- ordered Mg$_{0.5}$Cd$_{0.25}$Zn$_{0.25}$O (P$\bar{4}$m2), pressure: 6 GPa: PET-OMat-S (machine-learned potential) mean phonon thermal conductivity κ$_{ph}$ at a temperature of 300 K 19.13 W m⁻¹ K⁻¹, κ$_{L}$ perpendicular to c at 300 K 24.38 W m⁻¹ K⁻¹, lattice thermal conductivity κ$_{L}$ along c at 300 K 8.634 W m⁻¹ K⁻¹, average κ$_{L}$ at 300 K (isotopically pure) 20.36 W m⁻¹ K⁻¹
- In2VAsO8 (Amm2): r2SCAN meta-GGA mean phonon thermal conductivity κ$_{ph}$ at a temperature of 300 K 9.875 W m⁻¹ K⁻¹, average κ$_{L}$ at 300 K (isotopically pure) 9.885 W m⁻¹ K⁻¹
- gallium antimonide, (001)-plane biaxial strain: +2%: PET-OMat-S (machine-learned potential) mean phonon thermal conductivity κ$_{ph}$ at a temperature of 300 K 21.59 W m⁻¹ K⁻¹, κ$_{L}$ perpendicular to c at 300 K 21.85 W m⁻¹ K⁻¹, lattice thermal conductivity κ$_{L}$ along c at 300 K 21.07 W m⁻¹ K⁻¹, average κ$_{L}$ at 300 K (isotopically pure) 21.98 W m⁻¹ K⁻¹ [lab value: unstrained GaSb (cubic, F-43m): thermal conductivity = 33 W/(m K) (300 K); unstrained GaSb (zincblende, F-43m): thermal conductivity = 0.35 W/(cm K) (300 K)]
- PdF2-type magnesium fluoride: PET-OMat-S (machine-learned potential) mean phonon thermal conductivity κ$_{ph}$ at a temperature of 300 K 7.747 W m⁻¹ K⁻¹, average κ$_{L}$ at 300 K (isotopically pure) 7.810 W m⁻¹ K⁻¹ [lab value: MgF2 (P42/mnm): thermal conductivity = 15 W/(m K) (293 K)]
- zircon-type LuVO4 (I41/amd): PET-OMAD-S (machine-learned potential) mean phonon thermal conductivity κ$_{ph}$ at a temperature of 300 K 3.146 W m⁻¹ K⁻¹, κ$_{L}$ perpendicular to c at 300 K 2.759 W m⁻¹ K⁻¹, lattice thermal conductivity κ$_{L}$ along c at 300 K 3.921 W m⁻¹ K⁻¹, average κ$_{L}$ at 300 K (isotopically pure) 3.150 W m⁻¹ K⁻¹ [lab value: thermal conductivity = 8 W/(m K) (single crystal, along c, undoped, approximate literature average), thermal conductivity = 9.77 W/(m K) (zircon type, along c)]
- cubic boron arsenide (F$\bar{4}$3m): r2SCAN meta-GGA mean phonon thermal conductivity κ$_{ph}$ at a temperature of 300 K 1432 W m⁻¹ K⁻¹, average κ$_{L}$ at 300 K (isotopically pure) 1688 W m⁻¹ K⁻¹ [lab value: thermal conductivity = 11.4 W/(cm K) (zincblende)]
- ScAl3N4 (Amm2): PET-MAD-S 1.6 (machine-learned potential) mean phonon thermal conductivity κ$_{ph}$ at a temperature of 300 K 89.58 W m⁻¹ K⁻¹, average κ$_{L}$ at 300 K (isotopically pure) 89.65 W m⁻¹ K⁻¹
- ordered Hf$_{0.5}$Zr$_{0.5}$O$_{2}$ (C2/m): DFT (PBEsol) (remark: doubtful: two programs disagree under PBEsol) mean phonon thermal conductivity κ$_{ph}$ at a temperature of 300 K 9.718 W m⁻¹ K⁻¹, average κ$_{L}$ at 300 K (isotopically pure) 9.762 W m⁻¹ K⁻¹